The (001) surface of V2Al3 in P4132 (6.6 Å film) was studied in HSEsol, where its calculated E_g equals 0.0 eV.